First-principles data

Formula & Case & Functional & Remark & Result \\
\hline
amorphous Si$_{3}$N$_{4}$ film surface with NH$_{2}$ and NH site densities of 4.3 and 4.3 nm⁻², respectively & reaction N-H* + HfCpCl3 → N-Hf(C5H5)Cl2* + HCl (HfCpCl3 = trichloro(cyclopentadienyl)hafnium) at a full inhibitor layer of acetylacetone (enol) (bound by Hacac + NH2* → C5H7O2* + NH3; 3.4 per nm²), less one molecule per cell,, in-plane cell area 1.16 nm², pressure of the gas 10 Pa & transition-state theory on r²SCAN+rVV10 & not checked against measurements; from a constrained structure, not a true saddle; its edge-sharing tetrahedra may be unusually reactive; one patch of a glass that a learned potential made; the slab has a lower form; with estimated vibrations & Arrhenius activation energy for reaction from the adsorbed state (250 °C) 2.23 eV; log₁₀ of the Arrhenius prefactor for the surface reaction starting from the adsorbed state, in s⁻¹, at 250 °C 13.1; decadic logarithm of the rate coefficient in s⁻¹ for reaction out of the adsorbed state at 250 °C -8.4; log10 of the reactive uptake coefficient at 250 °C -19.3 \\
Cu$_{2}$O(100) with bridging OH at an areal density of 5.6/nm², standing in for copper's native oxide & reaction O-H* + Ta(NMe2)5 → O-Ta(NMe2)4* + HNMe2 (Ta(NMe2)5 = pentakis(dimethylamido)tantalum), in-plane cell area 1.43 nm², pressure of the gas 10 Pa & transition-state theory on HSE06-D3(BJ)//r²SCAN+rVV10 & r2SCAN+rVV10 missed its lab check on sticking probabilities & Arrhenius activation energy for reaction from the adsorbed state (250 °C) 0.29 eV; decadic logarithm of the rate coefficient in s⁻¹ for reaction out of the adsorbed state at 250 °C 8.3; log10 of the backward rate constant (s⁻¹) at 250 °C 3.7; log10 of the reactive uptake coefficient at 250 °C 0.0 \\
w-CoO(0001) with a bridging OH density of 5.7 × 10¹⁴ cm⁻² (Co native oxide model) & reaction Ru(dmbd)(CO)3 → Ru(dmbd)(CO)2* + CO (Ru(dmbd)(CO)3 = tricarbonyl(2,3-dimethylbutadiene)ruthenium), in-plane cell area 1.40 nm², pressure of the gas 10 Pa & transition-state theory on HSE06-D3(BJ)//r²SCAN+rVV10 & r2SCAN+rVV10 missed its lab check on sticking probabilities; a lower path may exist & Arrhenius activation energy for reaction from the adsorbed state (250 °C) 1.67 eV; decadic logarithm of the rate coefficient in s⁻¹ for reaction out of the adsorbed state at 250 °C -4.2; log10 of the backward rate constant (s⁻¹) at 250 °C 6.7; log10 of the reactive uptake coefficient at 250 °C -15.5 \\
pristine Ru(0001) & reaction Ru(EtCp)2 → C14H17Ru* + H* (by C-H scission; Ru(EtCp)2 = bis(ethylcyclopentadienyl)ruthenium) at a full inhibitor layer of trimethylamine (bound by NMe3 → C3H8N* + ½ H2; 3.2 per nm²), less one molecule per cell,, in-plane cell area 1.57 nm², pressure of the gas 10 Pa & transition-state theory on r²SCAN+rVV10 & not checked against measurements; with estimated vibrations & Arrhenius activation energy for reaction from the adsorbed state (250 °C) 0.03 eV; log₁₀ of the Arrhenius prefactor for the surface reaction starting from the adsorbed state, in s⁻¹, at 250 °C 12.8; decadic logarithm of the rate coefficient in s⁻¹ for reaction out of the adsorbed state at 250 °C 12.5; log10 of the backward rate constant (s⁻¹) at 250 °C 7.6; log10 of the reactive uptake coefficient at 250 °C 0.0 \\
pristine Cu(111) & reaction [C2H5O]* + Hf(MeCp)2Me(OMe) → Me* + [C2H5O]Hf(MeCp)2(OMe) (Hf(MeCp)2Me(OMe) = methoxo(methyl)bis(methylcyclopentadienyl)hafnium) at a full inhibitor layer of ethanol (bound by EtOH → C2H5O* + ½ H2; 4.7 per nm²), in-plane cell area 1.48 nm², pressure of the gas 10 Pa & transition-state theory on optB88-vdW//r²SCAN+rVV10 & not checked against measurements; an unconfirmed saddle; with estimated vibrations & Arrhenius activation energy for reaction from the adsorbed state (250 °C) 1.26 eV; decadic logarithm of the rate coefficient in s⁻¹ for reaction out of the adsorbed state at 250 °C 0.6; log10 of the backward rate constant (s⁻¹) at 250 °C -4.9; log10 of the reactive uptake coefficient at 250 °C -11.2 \\
amorphous SiO$_{2}$ film surface with an areal OH density of 4.1/nm² & reaction O-H* + Mo(cht)(CO)3 → O-Mo(CO)3(cht·H)* (Mo(cht)(CO)3 = tricarbonyl(cycloheptatriene)molybdenum), in-plane cell area 1.45 nm², pressure of the gas 10 Pa & transition-state theory on ωB97M-V//r²SCAN+rVV10 & r2SCAN+rVV10 missed its lab check on sticking probabilities; a lower path may exist; one patch of a glass that a learned potential made; the slab has a lower form & Arrhenius activation energy for reaction from the adsorbed state (250 °C) 1.07 eV; decadic logarithm of the rate coefficient in s⁻¹ for reaction out of the adsorbed state at 250 °C 3.5; log10 of the backward rate constant (s⁻¹) at 250 °C 1.3; log10 of the forward rate per site in s⁻¹ at 250 °C, ignoring the reverse reaction -1.5 \\
bare W(110) & reaction HfCl4 → HfCl3* + Cl* at a full inhibitor layer of acetylacetone (enol) (bound by Hacac → C5H7O2* + ½ H2; 2.7 per nm²), 1.48 nm² cell, gas at 10 Pa & transition-state theory on optB88-vdW//r²SCAN+rVV10 & not checked against measurements; from a constrained structure, not a true saddle; the top may be a constrained point on the way into the layer; with estimated vibrations & Arrhenius activation energy for reaction from the adsorbed state (250 °C) 0.73 eV; decadic logarithm of the rate coefficient in s⁻¹ for reaction out of the adsorbed state at 250 °C 4.7; log10 of the backward rate constant (s⁻¹) at 250 °C 8.9; log10 of the forward rate per site in s⁻¹ at 250 °C, ignoring the reverse reaction -4.1 \\
amorphous MoO$_{3}$ surface bearing 4.1 OH groups per square nanometer, a model of the native oxide on Mo metal & reaction Si(nPr)(OMe)3 → Si(nPr)(OMe)2* + OMe* (Si(nPr)(OMe)3 = trimethoxy(propyl)silane), in-plane cell area 1.46 nm², pressure of the gas 10 Pa & transition-state theory on ωB97M-V//r²SCAN+rVV10 & r2SCAN+rVV10 missed its lab check on sticking probabilities; from a constrained structure, not a true saddle; one patch of a glass that a learned potential made; with estimated vibrations & Arrhenius activation energy for reaction from the adsorbed state (250 °C) 0.85 eV; decadic logarithm of the rate coefficient in s⁻¹ for reaction out of the adsorbed state at 250 °C 3.7; log10 of the backward rate constant (s⁻¹) at 250 °C 2.5; log10 of the forward rate per site in s⁻¹ at 250 °C, ignoring the reverse reaction -2.6 \\
amorphous HfO$_{2}$ film surface with an areal OH density of 6.7/nm² & reaction O-H* + MoO2Cl2 → O-MoO2Cl* + HCl at a full inhibitor layer of trimethoxy(propyl)silane (bound by Si(nPr)(OMe)3 + H* → SiC5H13O2* + CH4O; 2.5 per nm²), less one molecule per cell,, in-plane cell area 1.19 nm², pressure of the gas 10 Pa & transition-state theory on ωB97M-V//r²SCAN+rVV10 & not checked against measurements; an unconfirmed saddle; one patch of a glass that a learned potential made; with estimated vibrations & Arrhenius activation energy for reaction from the adsorbed state (400 °C) 0.99 eV; decadic logarithm of the rate coefficient in s⁻¹ for reaction out of the adsorbed state at 400 °C 5.8; log10 of the backward rate constant (s⁻¹) at 400 °C 10.2; log10 of the reactive uptake coefficient at 400 °C -0.3 \\
amorphous TiO$_{2}$ film surface with an areal OH density of 4.1/nm² & reaction O-H* + Ru(tmm)(CO)3 → O-Ru(CO)3(tmm·H)* (Ru(tmm)(CO)3 = tricarbonyl(trimethylenemethane)ruthenium) at a full inhibitor layer of acetylacetone (enol) (bound by Hacac + OH* → C5H7O2* + H2O; 2.0 per nm²), less one molecule per cell,, in-plane cell area 1.46 nm², pressure of the gas 10 Pa & transition-state theory on ωB97M-V//r²SCAN+rVV10 & not checked against measurements; one patch of a glass that a learned potential made; with estimated vibrations & Arrhenius activation energy for reaction from the adsorbed state (250 °C) 1.03 eV; decadic logarithm of the rate coefficient in s⁻¹ for reaction out of the adsorbed state at 250 °C 2.8; log10 of the backward rate constant (s⁻¹) at 250 °C 5.0; log10 of the forward rate per site in s⁻¹ at 250 °C, ignoring the reverse reaction -3.5 \\
amorphous Al$_{2}$O$_{3}$ film surface with an areal OH density of 7.2/nm² & reaction O-H* + MoCl5 → O-MoCl4* + HCl at a full inhibitor layer of acetic acid (bound by AcOH + OH* → C2H3O2* + H2O; 5.4 per nm²), less one molecule per cell,, in-plane cell area 1.11 nm², pressure of the gas 10 Pa & transition-state theory on rev-vdW-DF2//r²SCAN+rVV10 & not checked against measurements; a surface atom is drawn up, over an unknown barrier; from a constrained structure, not a true saddle; one patch of a glass that a learned potential made; the reference layer relaxed to a lower form; the slab has a lower form; the top may be a constrained point on the way into the layer; with estimated vibrations & Arrhenius activation energy for reaction from the adsorbed state (400 °C) 2.49 eV; decadic logarithm of the rate coefficient in s⁻¹ for reaction out of the adsorbed state at 400 °C -5.5; log10 of the backward rate constant (s⁻¹) at 400 °C -0.1; log10 of the reactive uptake coefficient at 400 °C -18.0 \\
pristine Mo(110) & reaction Mo(CO)6 → Mo(CO)5* + CO* at a full inhibitor layer of butanoic acid (bound by nPrCOOH → C4H7O* + O* + ½ H2; 3.9 per nm²), less one molecule per cell,, in-plane cell area 1.54 nm², pressure of the gas 10 Pa & transition-state theory on r²SCAN+rVV10 & not checked against measurements; a higher saddle may lie on the way; from a constrained structure, not a true saddle; with estimated vibrations & Arrhenius activation energy for reaction from the adsorbed state (250 °C) 0.01 eV; log₁₀ of the Arrhenius prefactor for the surface reaction starting from the adsorbed state, in s⁻¹, at 250 °C 13.1; decadic logarithm of the rate coefficient in s⁻¹ for reaction out of the adsorbed state at 250 °C 13.0; log10 of the backward rate constant (s⁻¹) at 250 °C 7.3; log10 of the forward rate per site in s⁻¹ at 250 °C, ignoring the reverse reaction 4.1 \\